Crystal & Space group & Case & Functional & Result \\
\hline
Ba2AlSbO6 & P4/mmm & - & DFT-PBE & lattice constant a 4.031 Å; lattice constant c 8.147 Å \\
Sc4Y3N7 & C2/m & Ca substituting for Sc (site 2 of 2), 12.5% Ca & DFT-r2SCAN & lattice constant a 11.03 Å; lattice constant b 3.341 Å; lattice constant c 9.973 Å; mean distance from the doped site to its 6 nearest neighbours 2.437 Å; change in volume per atom 1.861 % \\
orthorhombic CaMgSi & Pnma & Y$_{\mathrm{Ca}}$ center, 1 in 8 & DFT-PBEsol & lattice constant a 7.302 Å; lattice constant b 4.385 Å; lattice constant c 8.295 Å; mean distance from the doped site to its 11 nearest neighbours 3.218 Å; change in volume per atom -0.844 % \\
tetragonal Zr$_{2}$GeSiO$_{8}$ & I$\bar{4}$ & - & DFT-PBEsol & lattice constant a 4.808 Å; lattice constant c 10.49 Å \\
In3GaO6 & R3 & Pb substituting for In (site 3 of 3), 1 in 12 & DFT-PBEsol & lattice constant a 5.405 Å; lattice constant c 14.22 Å; mean distance from the doped site to its 6 nearest neighbours 2.300 Å; change in volume per atom 1.337 % \\
TiSnSSe$_{3}$ & - & freestanding sheet & DFT-PBE & lattice constant a 3.611 Å; lattice constant b 6.618 Å; height between the outermost atoms 3.141 Å \\
monoclinic Sn$_{2}$SeTe & C2/m & - & DFT-PBEsol & lattice constant a 7.505 Å; lattice constant b 4.329 Å; lattice constant c 7.469 Å; density 6.450 g/cm³; mean distance to the nearest neighbour 3.023 Å; mean distance from Te to its 6 nearest neighbours 3.129 Å \\
hexagonal Ba$_{3}$Ca & P6$_{3}$/mmc & - & DFT-r2SCAN & lattice constant a 8.743 Å; lattice constant c 7.226 Å \\
monoclinic WMo$_{2}$Se$_{6}$ & Cm & S$_{\mathrm{Se}}$ center (site 4 of 6), 1 in 18 & PBE+D3(BJ) & lattice constant a 12.79 Å; lattice constant b 3.274 Å; lattice constant c 9.859 Å; mean distance from the doped site to its 3 nearest neighbours 2.408 Å; change in volume per atom -0.632 % \\
Zr2VCoH6 & Amm2 & Hf substituting for Zr (site 2 of 2), 1 in 6 & DFT-PBE & lattice constant a 4.467 Å; lattice constant b 3.534 Å; lattice constant c 10.61 Å; mean distance from the doped site to its 9 nearest neighbours 2.164 Å; change in volume per atom -0.220 % \\
hexagonal SbNbS$_{4}$ & P$\bar{6}$m2 & Br$_{\mathrm{S}}$ center (next to 3 Sb), 1 in 16 & PBE+D3(BJ) & lattice constant a 3.430 Å; lattice constant c 12.31 Å; mean distance from the doped site to its 3 nearest neighbours 2.946 Å; change in volume per atom 3.732 % \\
trigonal Hf$_{2}$TiC$_{3}$ & P$\bar{3}$m1 & vanadium substituting for Ti, 1 in 4 & DFT-r2SCAN & lattice constant a 3.205 Å; lattice constant c 7.815 Å; mean distance from the doped site to its 6 nearest neighbours 2.188 Å; change in volume per atom -1.037 % \\
trigonal InAl$_{5}$N$_{6}$ & P3m1 & Si$_{\mathrm{N}}$ center (site 4 of 6), 1 in 24 & DFT-r2SCAN & lattice constant a 3.202 Å; lattice constant c 15.70 Å; mean distance from the doped site to its 4 nearest neighbours 2.241 Å; change in volume per atom 3.774 % \\
rock-salt HfN & Fm-3m & O substituting for N, 1 in 16 & DFT-PBE & lattice constant a 4.552 Å; mean distance from the doped site to its 6 nearest neighbours 2.377 Å; change in volume per atom 0.284 % \\
Mg2Zr3O8 & P63mc & - & DFT-PBE & lattice constant a 6.400 Å; lattice constant c 9.432 Å \\
tetragonal KAlF$_{4}$ & I$\bar{4}$m2 & - & DFT-PBE & lattice constant a 7.315 Å; lattice constant c 3.764 Å; density 2.343 g/cm³; mean distance to the nearest neighbour 1.892 Å; shortest distance between two atoms 1.705 Å \\